DFT results

When the chromium fluoride CrF3 in R-3c (under biaxial strain of +3.6% in the (0001) plane) is calculated with PBE, the net spin moment is 0.75 μB per atom.
We ran PW91 on the silver niobium nitride AgNbN2 in R-3m and found that its computed band gap is 0.84 eV.
When Ga2Al2Sb3As in Pm is calculated with PBE (remark: doubtful: the gap is so narrow that the bands may be inverted), the CBM effective mass is 0.03 m₀.
We ran PET-MAD-S 1.6 (machine-learned potential) on Ni2AgCuAl2 intermetallic in Amm2 (under biaxial strain of +1.2% in the (001) plane) and found that its E_strain is 3.356 meV per atom and its mean in-plane normal stress in the tension-positive convention is 2.914 GPa.
When HgTe in P6422 is calculated with Stillinger-Weber (force field), the lowest zone-center optical phonon frequency (negative if imaginary) is 15.10 cm^-1.
We ran PBEsol on the cesium sodium copper sulfide CsNa2CuS2 in P4mm and found that its CBM effective mass is 0.21 m₀.
We ran PBEsol on ordered Hf0.25Ti0.75O2 in C2/m (uniaxial strain ∥ [010]: -1.5%) (remark: doubtful) and found that its CBM effective mass is 0.90 m₀.
When Ag3Cu3Sn2 intermetallic in Pm is calculated with PBEsol, the density of electronic states g(E) within roughly 0.4 eV on either side of the Fermi level is 0.263 states/eV per atom.
When the silver nickel fluoride AgNiF4 in Cmmm is calculated with SevenNet-0 (machine-learned potential), the bulk elastic modulus is 69 GPa.
When unstrained Pt3V (phase not stated) is measured, the ordered moment is 1 μB (for V, 1.7 K, atomically ordered). When TiAl3-type Pt3V (uniaxial strain ∥ [110]: -1%) is calculated with optB88-vdW, the density of electronic states g(E) within roughly 0.2 eV on either side of the Fermi level is 0.874 states/eV per atom, the Fermi velocity averaged over the Fermi surface is 3.284 10⁵ m/s, the spin polarization P close to the Fermi level is 30.19 % and the maximum local spin moment is 0.630 μB.
Experiment gives SnO2 (rutile, P42/mnm) a highest zone-centre phonon of 782 cm⁻¹ (single crystal, B2g). When cubic fluorite SnO2 is calculated with r2SCAN (remark: without LO-TO splitting), the highest optical phonon frequency at Γ is 542 cm^-1.
We ran HSE06 on the scandium gallium aluminum oxide Sc2GaAlO6 in P-6m2 (under biaxial strain of +1.5% in the (10-10) plane) and found that its computed lowest direct bandgap is 4.960 eV.
When a sheet of Ti3Se5S is calculated with PBE, the mean NN distance is 2.500 Å, the thickness t measured between outermost atomic centres is 3.121 Å, the a-axis length is 6.091 Å and the mean distance d_avg of the 6 nearest atoms from the Ti site is 2.543 Å.
We ran PBEsol on Ga4InP2As3 in R3m and found that its D_calc is 4.982 g/cm³, its mean NN distance is 2.412 Å, its a-axis length is 4.001 Å, its unit-cell parameter c is 49.07 Å and its mean distance d_avg of the 4 nearest atoms from the As site is 2.466 Å.
We ran optB88-vdW on ordered Hg0.5Zn0.5Se in P3m1 and found that its mean atomic volume is 26.5 A^3/atom.
We ran PBEsol on ordered Zr0.6Hf0.4O2 in C2/m (using the Zr3Ti2O10 cell parameters) and found that its CBM effective mass is 0.75 m₀.
We ran LDA on BaSrNb2O6 in Fm-3m (+1.5% biaxial strain in the (001) plane) and found that its computed band gap is 0.00 eV.
We ran rev-vdW-DF2 on AlBN2 in P-62m and found that its mean atomic volume is 11.1 A^3/atom.
We ran PBE on the magnesium sulfide MgS in P63mc and found that its computed lowest direct bandgap is 3.382 eV.
When the thallium bismuth sulfide TlBiS2 in R-3m is calculated with GLLB-SC, the orientationally averaged effective hole mass (harmonic average) is 0.280 m₀.
When Mn2LiN2F2 in Cm (under biaxial strain of -0.5% in the (001) plane) is calculated with PBE+U (remark: not the ground state), the maximum local spin moment is 4.089 μB.
When Pd in Cmcm is calculated with PBEsol, the density of electronic states g(E) within roughly 0.2 eV on either side of the Fermi level is 1.646 states/eV per atom, the Fermi velocity averaged over the Fermi surface is 3.179 10⁵ m/s and the ΔE relative to I4/mmm is 123.4 meV per atom.
We ran PET-OMat-S (machine-learned potential) on the barium strontium tungsten oxide BaSrW2O6 in Fm-3m and found that its lowest zone-center optical phonon frequency (negative if imaginary) is -214.5 cm^-1.
When NiClI in R3m (under an applied pressure of 2 GPa) is calculated with PBE+D3(BJ), the lowest zone-center optical phonon frequency (negative if imaginary) is 116.0 cm^-1.